- a regular O atom near the interface of amorphous SiO2 on amorphous InGaZnO4 (model 2), 4.4 Å into the amorphous InGaZnO4 from interface 2, total charge +1, reaction: O-H → H on another O, sought towards the channel's middle: r²SCAN + transition-state theory with a kT/h prefactor (remark: one path at one site in one model; not checked against measurements) decadic logarithm of the forward rate constant in 1/s, corrected for zero-point energy, at 125 °C 2.6, decadic logarithm of the forward rate constant in 1/s, corrected for zero-point energy, at 400 °C 7.0
- anion-doped polar o-ZrO2 with 3.12% of the anion sites occupied by N and 1.56% of the O sites vacant as charge compensation, (111) thin film biaxially strained by +2%, Zr32O61N2 simulation cell, single-domain state, x_1 along the long axis, x_3 along P measured from fluorite: DFT (LDA) (remark: not checked against measurements) second-order elastic constant C44 74 GPa, second-order elastic constant C55 72 GPa, second-order elastic constant C66 103 GPa
- tetragonal (P42/nmc) phase of ZrO2 with cation-site Gd on 3.12% of cation sites and anion-site F on 1.56% of anion sites, zero stress, one Zr31GdO63F special quasirandom structure (SQS): DFT (LDA) (remark: the same calculation in r2SCAN+rVV10 missed its lab check) relative energy with respect to the ferroelectric Pca2_1 phase 10.8 meV per formula unit
- interstitial O solute at the asymmetric 53° boundary with planes (12 -10 -2 3) and (-4 -6 10 13) in hcp Ru, site 12 of 161, sorted from most to least stable with an ML potential, 0.77 solute atoms nm⁻²: DFT-r2SCAN (remark: it moved off that site as it relaxed) smallest distance between an oxygen atom and any ruthenium atom 2.00 Å, Bader charge on the oxygen solute -0.98 e, oxygen solute atomic volume from Voronoi tessellation 12.2 Å3